First-principles data

rhombohedral LaBiO3 (R-3) by r²SCAN → r2SCAN Eg w/o SOC 3.33 eV
monoclinic Cu3P11 (Cm) by r²SCAN → C44 49.7 GPa, C55 60.6 GPa, C66 57.9 GPa, C15 12.0 GPa, C25 -12.6 GPa, C35 18.5 GPa
C6O3N6 (P21) by r2SCAN+rVV10 → mean C Bader volume 8.0 Å^3, mean O Bader volume 14.0 Å^3, mean N Bader volume 16.3 Å^3
rhombohedral Na3MnIn3Cl8 (R-3m) by r2SCAN+U+rVV10 → average electron effective mass 0.63 m0